Simulation summary

r2SCAN+rVV10 predicts that AlMe2Cl adsorbed on diamond(100)-(2×1), with one H on each dimer atom (molecular adsorbate, areal density 0.99 nm⁻²) has a shortest non-bonded adsorbate Al to surface H distance of 2.50 Å and a largest change in Al-Cl bond length on adsorption of 0.012 Å.